According to DFT-r2SCAN, tetragonal Pb2SnSiP4 in I-4, no. 82 (remark: doubtful: the gap is so narrow that the bands may be inverted) has an electron effective mass of 0.34 electron masses. At the DFT (LDA) level, triclinic Sc4SiGe3 in P-1, no. 2 (P-1 order with 50% unlike pairs) (remark: doubtful: it includes the strain energy of another functional's geometry) shows an energy relative to the Cm order of -0.391 meV/atom.